DFT results

- a free-standing (001) film of 10 cation layers cut from rutile (P42/mnm) TiO2, at +2% biaxial strain, bare: r2SCAN+rVV10 (remark: not checked against measurements) CN_eff (cation layer 7 from the higher-E$_{vac}$ side) 5.2, CN_eff (cation layer 8 from the higher-E$_{vac}$ side) 5.1, CN_eff (cation layer 9 from the higher-E$_{vac}$ side) 4.8, CN_eff (cation layer 10 from the higher-E$_{vac}$ side) 3.8
- Hf in place of one Ir atom 3.5 Å below the Si-terminated IrSi(011) surface, axes b < a < c: rev-vdW-DF2 (remark: a whole plane shifted sideways, so it may depend on the slab's size) height h of Hf above the top atoms of the bare surface -3.25 angstrom, off-centre displacement of the hafnium atom 0.29 angstrom, Hf–Si nearest-neighbour distance 2.64 angstrom, Hf–Ir nearest-neighbour distance 2.69 angstrom, atoms-in-molecules (AIM) charge of hafnium 1.54 e, Δr$_{max}$ (host atoms) 0.47 angstrom